Computed values

ThVO4Br (C2/m) was studied in r2SCAN+rVV10, where its net magnetic moment μ equals 0.00 μB per atom.
Within DFT-HSE06, Si3P2 (C2/m) is found to have a net magnetic moment μ of 0.00 μB per atom.
Sc4Pd3AuHg4 (P4mm) was studied in DFT-r2SCAN, where its net magnetic moment μ equals 0.00 μB per atom.
CdZn3(CN2)4 (I-42m) was studied in r2SCAN+rVV10, where its net magnetic moment μ equals 0.00 μB per atom.
Within r2SCAN+D4, SbP (Cmc21) is found to have a net magnetic moment μ of 0.00 μB per atom.
NbAsO5 (P-1) was studied in DFT-HSE06, where its net magnetic moment μ equals 0.00 μB per atom.
Within revTPSS, InRhO3 (Pnma) is found to have a net magnetic moment μ of 0.00 μB per atom.
Cs2MgCdAu2Te4 (C222) was studied in r2SCANh, where its net magnetic moment μ equals 0.00 μB per atom.
Within r2SCAN+rVV10, YSbCl6 (R-3) is found to have a net magnetic moment μ of 0.00 μB per atom.
Within DFT-r2SCAN, VRuIr6 (Fm-3m) is found to have a net magnetic moment μ of 0.07 μB per atom.
CuMgF4 (C2/m) was studied in r2SCAN+U, where its net magnetic moment μ equals 0.00 μB per atom.
Within DFT-r2SCAN, Ge2Nb2N5 (P-3m1) is found to have a net magnetic moment μ of 0.00 μB per atom.
CrB-type YSi (Cmcm) was studied in DFT-r2SCAN, where its net magnetic moment μ equals 0.00 μB per atom.
Lu2O3 (Immm) was studied in PBE0, where its net magnetic moment μ equals 0.00 μB per atom.
Mg6Hf2N6ClF (Fm-3m) was studied in DFT-r2SCAN, where its net magnetic moment μ equals 0.00 μB per atom.
Within DFT-r2SCAN, SiBC2 (F-43m) is found to have a net magnetic moment μ of 0.00 μB per atom.